The band of the bend of OH bonded to Si (the highest in wavenumber of 4 such; one mode per cell) at the reacting site before the step O-H* + SiMe2(NMe2)2 → O-SiMe(NMe2)2* + CH4 on a-SiO2 (4.1 OH/nm²) (computational cell 1.5 nm² in area) was studied in rev-vdW-DF2 (remark: such values missed their lab check in r2SCAN+rVV10; one small patch, and a learned potential made the glass), where its harmonic wavenumber equals 1143 cm-1.

Within RPBE at r2SCAN's lattice, a pair made of a N interstitial defect and C on a lattice site in Si (charge 0, C1 symmetry, local vibrational mode: the 2nd highest of 5) is found to have a harmonic wavenumber (64-site cell, one k-point) of 730 cm-1.

A pair made of a H interstitial defect and Ti incorporated on the Si sublattice in 4H-SiC (4H polytype, charge +1, Cs symmetry, local vibrational mode: the highest of 2, mainly a stretch of C-H) was studied in RPBE at r2SCAN's lattice (remark: rough, as the stretch pulls hard on its neighbours), where its harmonic wavenumber equals 3104 cm-1.

Within PBEsol, the band of the O-H stretch of hydrogen-bonded OH bonded to two Hf (the highest in wavenumber of 3 such; one mode per cell) at the reacting site after the step (O)2HfCl2* + H2O → (O)2HfCl(OH)* + HCl (earlier: HfCl4 binds at O-H and loses Cl as HCl, then the grafted group loses Cl as HCl to another O-H) on hydroxylated monoclinic HfO2(-111), with 2.3 terminal OH and 2.3 bridging OH per nm² (1.3 nm² cell) (remark: such values missed their lab check in r2SCAN+rVV10; the product may have lower forms) is found to have a harmonic wavenumber of 3180 cm-1.